First-principles data

[r2SCAN] ScBe4C2N (space group R3m), neutral N vacancy, N-rich: energy of formation = 4.68 eV
[r2SCAN+rVV10] In2Ge2S5 (space group P-3m1): mass density = 4.66 g/cc, E_compound − E_competing phases = 78 meV atom⁻¹, energy of cohesion = 3.69 eV per atom
[r2SCAN] GaScO3 (space group P63cm, no. 185): electronic dielectric permittivity εel (r2SCAN meta-GGA) = 4.17
[r2SCAN] KHf2(AsO4)3 (space group R-3c): volume per atom = 16.1 Å^3/atom
[r2SCAN] (01-14)-oriented SrBa3Li4P4 surface (space group P-3m1, no. 164): surface energy per unit area = 0.67 J/m^2
[r2SCAN] Ni4NpAs2 (space group P42/mnm, no. 136): largest local moment = 3.49 μB, saturation magnetic polarisation Js = 0.00 T, Fermi-level spin polarization magnitude = 0.00 %, energy change from FM to the most stable non-FM ordering = -30 meV per magnetic atom
[HSE06+D3] HgHSF (space group P21/m, no. 11): net magnetic moment μ = 0.00 μB per atom
[r2SCAN+rVV10] Sn5Cu5Sc4NaK2 (space group P3m1, no. 156): formation energy = -0.43 eV per atom
[r2SCAN+rVV10] barium tantalum oxynitride (BaTaO2N) (space group Cmc21, no. 36), (010) facet: valence band maximum below the vacuum level = 2.37 eV
[r2SCAN] ThZnAsN (space group P4/nmm): net magnetic moment μ = 0.00 μB per atom
[HSE06+D3] GeSi17C18 (space group Cm, no. 8): volume per atom = 10.1 Å^3/atom
[r2SCAN] Ir2Ba3O9 (space group P63/mmc, no. 194): formation energy = -1.88 eV per atom
[r2SCAN+rVV10] (0001)-oriented GaOF surface (space group P-3, no. 147): ionisation potential from a semi-local functional = 9.53 eV, E_vac − E_CBM (semilocal DFT) = 5.25 eV
[r2SCAN] lithium iron(III) oxide (LiFeO2) (space group Fd-3m, no. 227), (100) facet: work function = 4.56 eV
[r2SCAN] Mn3B (space group P42/n), (120) surface: work function = 4.23 eV
[r2SCAN+U] W3Sc7O20 (space group P21212, no. 18): formation energy = -3.18 eV per atom
[r2SCAN] Sc3V6C8 (space group R-3): formation energy = -0.68 eV per atom
[HSE06] Ta3Lu2Ba6TlO18 (space group I4/m, no. 87): calculated band gap including spin-orbit coupling = 4.16 eV
[HSE06] Hf2KN3 (space group I4/mmm, no. 139): calculated bandgap = 2.51 eV
[r2SCAN] PbZnTi2 (space group Cmmm, no. 65): mass density = 7.35 g/cc, energy of cohesion = 3.34 eV per atom, DOS at the Fermi level = 0.558 per eV per atom
[r2SCANh] Bi7As9O24 (space group P1, no. 1): formation energy = -1.26 eV per atom
[G0W0 with the Wannier-Mott model (from r2SCAN)] Zn4MgS5 (space group Pmn21, no. 31) (remark: with the binding by the Wannier-Mott model): calculated Eg^opt (G0W0+BSE) = 3.72 eV, lowest zero-momentum exciton energy EX (G0W0/BSE) = 3.73 eV
[r2SCAN+rVV10] MgCd2TeSe2 (space group Cmc21): volume per atom = 29.7 Å^3/atom
[PBEsol] V2CP2 (space group P63/mmc, no. 194): volume per atom = 12.0 Å^3/atom
[r2SCAN+rVV10] (210)-oriented TiPdBa2O6 surface (space group Fm-3m, no. 225): surface energy per unit area = 1.54 J/m^2
[r2SCAN] (0001)-oriented Pb6Hf15C10 surface (space group P-3m1, no. 164): molecular H2O adsorption energy (DFT, r2SCAN) = -0.10 eV
[HSEsol] ZnHg3Se4 (space group I-42m, no. 121): volume per atom = 26.7 Å^3/atom
[r2SCAN] tantalum monoboride (TaB) (space group Pnma, no. 62), (110) facet: surface energy per unit area = 3.61 J/m^2
[r2SCAN+rVV10] Al5As3S3 (space group P3m1, no. 156): mass density = 3.20 g/cc, E_compound − E_competing phases = 132 meV atom⁻¹, energy of cohesion = 4.15 eV per atom, DOS at the Fermi level = 0.10 per eV per atom
[r2SCAN] Sr2Ga3Ge (space group Fmmm): shear modulus μ = 44 GPa, modulus of elasticity = 103 GPa
[r2SCAN] (102)-oriented chalcopyrite lithium indium telluride surface: surface energy per unit area = 0.36 J/m^2
[r2SCAN+U+rVV10] V2SrF12 (space group P21, no. 4): interlayer sliding barrier = 1.12 meV/Å², interlayer sliding barrier (at the harder gap if there are two) = 1.12 meV/Å²